{"compound": "Cu7Ni", "space_group": "I4/mmm", "method": "SG4", "minimum optical phonon frequency ω_min at the Γ point (imaginary modes negative) [1/cm]": 134.4}
{"compound": "TiMoNiCo5", "space_group": "Pmm2", "method": "PET-OMat-S (machine-learned potential)", "minimum optical phonon frequency ω_min at the Γ point (imaginary modes negative) [1/cm]": 143.0}
{"compound": "TiHfN", "space_group": "P4/nmm", "method": "PET-OMat-S (machine-learned potential)", "minimum optical phonon frequency ω_min at the Γ point (imaginary modes negative) [1/cm]": 127.8}
{"compound": "In4ZrTe4", "space_group": "P-1", "method": "DFT-PBEsol", "minimum optical phonon frequency ω_min at the Γ point (imaginary modes negative) [1/cm]": 25.71}
{"compound": "C2H6Hg2O6S2", "space_group": "C2/c", "system": "pressurized to 3 GPa", "method": "rVV10", "minimum optical phonon frequency ω_min at the Γ point (imaginary modes negative) [1/cm]": 27.30}
{"compound": "Pb3SnSe3Te", "space_group": "Amm2", "method": "PET-MAD-S 1.6 (machine-learned potential)", "minimum optical phonon frequency ω_min at the Γ point (imaginary modes negative) [1/cm]": -60.20}
{"compound": "Ru8Cr", "space_group": "I4/mmm", "method": "MACE-MPA-0 (machine-learned potential)", "minimum optical phonon frequency ω_min at the Γ point (imaginary modes negative) [1/cm]": 127.0}
{"compound": "C7H10O5", "space_group": "P21", "method": "r2SCAN+D3(BJ)", "minimum optical phonon frequency ω_min at the Γ point (imaginary modes negative) [1/cm]": 44.05}
{"compound": "Pd2Ge3", "space_group": "P63/mmc", "method": "hybrid DFT (HSE06)", "minimum optical phonon frequency ω_min at the Γ point (imaginary modes negative) [1/cm]": 30.13}
{"compound": "Au2KAsO4", "space_group": "I222", "method": "DFT (r2SCAN)", "minimum optical phonon frequency ω_min at the Γ point (imaginary modes negative) [1/cm]": 47.86}
{"compound": "Cu7Co5", "space_group": "Cmmm", "method": "DFT-PBEsol", "minimum optical phonon frequency ω_min at the Γ point (imaginary modes negative) [1/cm]": 96.58}
{"compound": "InMoO2", "space_group": "R-3m", "method": "PET-MAD-S 1.6 (machine-learned potential)", "minimum optical phonon frequency ω_min at the Γ point (imaginary modes negative) [1/cm]": 58.93}
{"compound": "Ti2N2O", "space_group": "P-3m1", "method": "DFT-PBEsol", "minimum optical phonon frequency ω_min at the Γ point (imaginary modes negative) [1/cm]": 132.6}
{"compound": "Al4Rh3Co2", "space_group": "Pmmm", "method": "PET-OMat-S (machine-learned potential)", "minimum optical phonon frequency ω_min at the Γ point (imaginary modes negative) [1/cm]": -57.20}
{"compound": "AlTaZr", "space_group": "P63/mmc", "method": "DFT-PBEsol", "minimum optical phonon frequency ω_min at the Γ point (imaginary modes negative) [1/cm]": 106.4}
{"compound": "ordered CaTe0.8Se0.2", "space_group": "C2/m", "method": "SevenNet-l3i5 (machine-learned potential)", "minimum optical phonon frequency ω_min at the Γ point (imaginary modes negative) [1/cm]": 51.15}